Computed values

Q: What does r²SCAN+rVV10 + harmonic transition-state theory on rescaled rev-vdW-DF2 geometries and vibrations give for N diffusion into the W(110) surface (the most weakly bound atom of an adsorbed layer of 10.5 N atoms/nm² (6 per cell), with the others left on the surface, from its most stable site on the surface to that up to 2.15 Å deep) (remark: not checked against measurements; the saddle leads to a state with another adatom moved)?
A: The log10 of the rate constant in s⁻¹ (200 °C) is -7.8, the log10 of the rate constant in s⁻¹ (300 °C) is -4.2 and the log10 of the rate constant in s⁻¹ (400 °C) is -1.7.

Task: estimate the RPBE result for silver-vacancy-assisted migration of silver-site indium in 3C-Ag (path: the lowest for long-range travel) (remark: a rival form or path lies close; the same calculation in PBEsol missed its lab check).
Answer: lowest principal value of the saddle's elastic dipole less the ground state's orientation average (positive if it expands the crystal) -0.1 eV, middle principal value of the saddle's elastic dipole less the ground state's orientation average (positive if it expands the crystal) 0.5 eV and highest principal value of the saddle's elastic dipole less the ground state's orientation average (positive if it expands the crystal) 4.8 eV